Simulation summary

[RPBE//rev-vdW-DF2] CHC adsorbed on Ni-terminated δ-Ni₂Si(100) (axes b < a < c), cell cross-section 1.05 nm^2 (remark: not checked against measurements; the surface itself rearranges): mean energy of formation per adsorbate from CH₄(g) and H₂(g) at 8.6 per nm² = 4.33 eV
[RPBE//rev-vdW-DF2] atomic H adlayer on Al/Co-terminated CoAl(110), cell cross-section 0.91 nm^2 (remark: not checked against measurements): mean reaction energy per adsorbate for forming the adlayer from H₂(g), at 1.1 nm⁻² = -0.60 eV, mean reaction energy per adsorbate for forming the adlayer from H₂(g), at 4.4 nm⁻² = -0.59 eV, mean reaction energy per adsorbate for forming the adlayer from H₂(g), at 6.6 nm⁻² = -0.57 eV, mean reaction energy per adsorbate for forming the adlayer from H₂(g), at 8.8 nm⁻² = -0.55 eV, mean reaction energy per adsorbate for forming the adlayer from H₂(g), at 13.2 nm⁻² = -0.40 eV, mean reaction energy per adsorbate for forming the adlayer from H₂(g), at 15.4 nm⁻² = -0.34 eV
[r²SCAN+rVV10//rev-vdW-DF2] surface-bound N(CH₃)₂ on the mixed Al/Ni-terminated (110) plane of NiAl, cell cross-section 0.94 nm^2 (remark: not checked against measurements; the surface itself rearranges; at best metastable in rev-vdW-DF2): adlayer energy of formation normalized per adsorbate, 6.4 adsorbates per nm², reference gases CH₄, NH₃ and H₂ = 2.42 eV
[optB88-vdW//rev-vdW-DF2] surface-bound CH on the mixed Si/Ti-terminated (0001) plane of Ti₅Si₃, cell cross-section 1.44 nm^2 (remark: not checked against measurements; its magnetic state may differ from rev-vdW-DF2's; the program warned about an electronic state): mean energy of formation per adsorbate from CH₄(g) and H₂(g) at 2.8 per nm² = 0.50 eV, mean energy of formation per adsorbate from CH₄(g) and H₂(g) at 4.2 per nm² = 0.69 eV, mean energy of formation per adsorbate from CH₄(g) and H₂(g) at 6.3 per nm² = 0.88 eV, mean energy of formation per adsorbate from CH₄(g) and H₂(g) at 8.3 per nm² = 1.08 eV
[RPBE//rev-vdW-DF2] adlayer of Cl atoms on Mo/Si-terminated t-MoSi₂(110), cell cross-section 1.25 nm^2 (remark: not checked against measurements; at best metastable in rev-vdW-DF2): mean reaction energy per adsorbate for forming the adlayer from Cl₂(g), at 12.8 nm⁻² = -0.70 eV
[optB88-vdW//rev-vdW-DF2] atomic N adlayer on Ru(10-15), cell cross-section 1.35 nm^2 (remark: the surface itself rearranges; lies above a mixture of thinner and denser layers in rev-vdW-DF2): mean reaction energy per adsorbate for forming the adlayer from N₂(g), at 17.7 nm⁻² = 0.17 eV
[r²SCAN+rVV10//rev-vdW-DF2] an adlayer of atomic C on Mo/N-terminated β-Mo2N(001), 1.08 nm² cell (remark: not checked against measurements): mean energy of formation per adsorbate from CH₄(g) and H₂(g) at 0.9 per nm² = 0.73 eV, mean energy of formation per adsorbate from CH₄(g) and H₂(g) at 3.7 per nm² = 0.82 eV, mean energy of formation per adsorbate from CH₄(g) and H₂(g) at 5.6 per nm² = 1.00 eV
[r²SCAN+rVV10//rev-vdW-DF2] layer of CH₃CH(CH₃)O adsorbed on the silicon-terminated (021) face of C49-TiSi₂ (indexed with a < c < b), cell cross-section 1.36 nm^2 (remark: not checked against measurements): adlayer energy of formation normalized per adsorbate, 0.7 adsorbates per nm², reference gases CH₄, H₂O and H₂ = 0.56 eV, adlayer energy of formation normalized per adsorbate, 1.5 adsorbates per nm², reference gases CH₄, H₂O and H₂ = 0.60 eV, adlayer energy of formation normalized per adsorbate, 2.2 adsorbates per nm², reference gases CH₄, H₂O and H₂ = 0.66 eV, adlayer energy of formation normalized per adsorbate, 2.9 adsorbates per nm², reference gases CH₄, H₂O and H₂ = 0.80 eV, adlayer energy of formation normalized per adsorbate, 3.7 adsorbates per nm², reference gases CH₄, H₂O and H₂ = 0.89 eV, adlayer energy of formation normalized per adsorbate, 4.4 adsorbates per nm², reference gases CH₄, H₂O and H₂ = 1.04 eV
[rev-vdW-DF2] an adlayer of atomic Cl on Ni/Si-terminated NiSi(010) (axes b < a < c), 1.16 nm² cell (remark: not checked against measurements): mean reaction energy per adsorbate for forming the adlayer from Cl₂(g), at 11.3 nm⁻² = -1.57 eV
[RPBE//rev-vdW-DF2] an adlayer of SiH3 on Si-terminated Mo3Si(110), 1.35 nm² cell (remark: not checked against measurements; at best metastable in rev-vdW-DF2): mean energy of formation per adsorbate from SiH₄(g) and H₂(g) at 8.9 per nm² = 0.39 eV
[r²SCAN+rVV10//rev-vdW-DF2] γ-TiAl(110) (Al-terminated) with an atomic I adlayer, cell cross-section 1.37 nm^2 (remark: not checked against measurements; may be far too high, as forms that rebuild the surface were set aside; the slab's lower magnetic state isn't used): mean reaction energy per adsorbate for forming the adlayer from I2(g), at 8.8 nm⁻² = -1.32 eV
[optB88-vdW//rev-vdW-DF2] an adlayer of Me-amd on Al-terminated θ-CuAl2(001), 1.83 nm² cell, Me-amd: N,N'-dimethylacetamidinate (remark: not checked against measurements): adlayer energy of formation normalized per adsorbate, 3.8 adsorbates per nm², reference gases CH₄, NH₃ and H₂ = 2.81 eV
[optB88-vdW//rev-vdW-DF2] C overlayer of adatoms on Al-terminated Al₃Ti(110), cell cross-section 1.4 nm^2 (remark: not checked against measurements; the surface itself rearranges): mean energy of formation per adsorbate from CH₄(g) and H₂(g) at 10.7 per nm² = 1.61 eV, mean energy of formation per adsorbate from CH₄(g) and H₂(g) at 12.1 per nm² = 1.60 eV, mean energy of formation per adsorbate from CH₄(g) and H₂(g) at 12.9 per nm² = 1.64 eV
[r²SCAN+rVV10//rev-vdW-DF2] an adlayer of atomic N on Ru/Si-terminated CsCl-type RuSi(110), 0.97 nm² cell (remark: not checked against measurements; the surface itself rearranges; lies above a mixture of thinner and denser layers in rev-vdW-DF2): mean reaction energy per adsorbate for forming the adlayer from N₂(g), at 10.3 nm⁻² = -0.06 eV, mean reaction energy per adsorbate for forming the adlayer from N₂(g), at 13.4 nm⁻² = 0.04 eV
[optB88-vdW//rev-vdW-DF2] F-adsorbed IrSi(011) (Si termination, axis order b < a < c), cell cross-section 1.57 nm^2 (remark: not checked against measurements; the surface itself rearranges; may be far too high, as forms that rebuild the surface were set aside): mean reaction energy per adsorbate for forming the adlayer from F₂(g), at 7.6 nm⁻² = -3.92 eV
[RPBE//rev-vdW-DF2] adlayer of dmap on Si-terminated NiSi2(111), 1.15 nm² cell, dmap: 1-dimethylamino-2-propoxide (remark: not checked against measurements): mean energy of formation per adspecies at a surface density of 0.9 nm⁻², relative to CH₄, H₂O, NH₃ and H₂ gases = 5.07 eV, mean energy of formation per adspecies at a surface density of 1.7 nm⁻², relative to CH₄, H₂O, NH₃ and H₂ gases = 5.22 eV, mean energy of formation per adspecies at a surface density of 2.6 nm⁻², relative to CH₄, H₂O, NH₃ and H₂ gases = 5.31 eV, mean energy of formation per adspecies at a surface density of 3.5 nm⁻², relative to CH₄, H₂O, NH₃ and H₂ gases = 5.56 eV, mean energy of formation per adspecies at a surface density of 4.3 nm⁻², relative to CH₄, H₂O, NH₃ and H₂ gases = 6.07 eV, mean energy of formation per adspecies at a surface density of 5.2 nm⁻², relative to CH₄, H₂O, NH₃ and H₂ gases = 6.59 eV
[RPBE//rev-vdW-DF2] MnP-type RhSi(011) (axes b < a < c), Si-terminated, with an atomic H adlayer, cell cross-section 1.58 nm^2 (remark: not checked against measurements): mean reaction energy per adsorbate for forming the adlayer from H₂(g), at 0.6 nm⁻² = -0.22 eV, mean reaction energy per adsorbate for forming the adlayer from H₂(g), at 7.6 nm⁻² = -0.20 eV, mean reaction energy per adsorbate for forming the adlayer from H₂(g), at 10.1 nm⁻² = -0.21 eV, mean reaction energy per adsorbate for forming the adlayer from H₂(g), at 12.6 nm⁻² = -0.11 eV, mean reaction energy per adsorbate for forming the adlayer from H₂(g), at 15.2 nm⁻² = -0.05 eV, mean reaction energy per adsorbate for forming the adlayer from H₂(g), at 17.7 nm⁻² = -0.02 eV
[r²SCAN+rVV10//rev-vdW-DF2] atomic N adlayer on Ni(111), cell cross-section 0.85 nm^2 (remark: not checked against measurements; at best metastable in rev-vdW-DF2; lies above a mixture of thinner and denser layers in rev-vdW-DF2; its magnetic state may differ from rev-vdW-DF2's): mean reaction energy per adsorbate for forming the adlayer from N₂(g), at 16.5 nm⁻² = 1.02 eV
[RPBE//rev-vdW-DF2] an adlayer of atomic C on Si-terminated tetragonal WSi2(112), 1.24 nm² cell (remark: not checked against measurements; the surface itself rearranges; lies above a mixture of thinner and denser layers in rev-vdW-DF2): mean energy of formation per adsorbate from CH₄(g) and H₂(g) at 4.8 per nm² = 2.55 eV, mean energy of formation per adsorbate from CH₄(g) and H₂(g) at 7.2 per nm² = 2.57 eV
[rev-vdW-DF2] layer of adsorbed NH₂ on aluminum-terminated RuAl (100), cell cross-section 1.07 nm^2 (remark: not checked against measurements; the surface itself rearranges): mean energy of formation per adsorbate from NH₃(g) and H₂(g) at 9.3 per nm² = -0.82 eV, mean energy of formation per adsorbate from NH₃(g) and H₂(g) at 11.2 per nm² = -0.71 eV, mean energy of formation per adsorbate from NH₃(g) and H₂(g) at 13.0 per nm² = -0.42 eV, mean energy of formation per adsorbate from NH₃(g) and H₂(g) at 14.0 per nm² = -0.26 eV
[r²SCAN+rVV10//rev-vdW-DF2] surface-bound CHC on the mixed Co/Si-terminated (110) plane of CoSi₂, cell cross-section 1.21 nm^2 (remark: not checked against measurements; the surface itself rearranges): mean energy of formation per adsorbate from CH₄(g) and H₂(g) at 13.2 per nm² = 4.33 eV
[optB88-vdW//rev-vdW-DF2] layer of adsorbed NH₂ on silicon-terminated Mo₅Si₃ (110), cell cross-section 1.01 nm^2 (remark: not checked against measurements; the surface itself rearranges): mean energy of formation per adsorbate from NH₃(g) and H₂(g) at 9.9 per nm² = -0.50 eV, mean energy of formation per adsorbate from NH₃(g) and H₂(g) at 11.9 per nm² = -0.39 eV, mean energy of formation per adsorbate from NH₃(g) and H₂(g) at 13.9 per nm² = -0.22 eV, mean energy of formation per adsorbate from NH₃(g) and H₂(g) at 15.9 per nm² = 0.05 eV
[optB88-vdW//rev-vdW-DF2] an adlayer of atomic O on Pt(111), 1.29 nm² cell (remark: lies above a mixture of thinner and denser layers in rev-vdW-DF2): mean reaction energy per adsorbate for forming the adlayer from O₂(g), at 12.4 nm⁻² = -0.50 eV, mean reaction energy per adsorbate for forming the adlayer from O₂(g), at 13.2 nm⁻² = -0.42 eV
[RPBE//rev-vdW-DF2] atomic H adlayer on Ir(211), cell cross-section 1.09 nm^2: mean reaction energy per adsorbate for forming the adlayer from H₂(g), at 16.4 nm⁻² = -0.37 eV, mean reaction energy per adsorbate for forming the adlayer from H₂(g), at 20.1 nm⁻² = -0.34 eV, mean reaction energy per adsorbate for forming the adlayer from H₂(g), at 21.9 nm⁻² = -0.33 eV, mean reaction energy per adsorbate for forming the adlayer from H₂(g), at 23.8 nm⁻² = -0.30 eV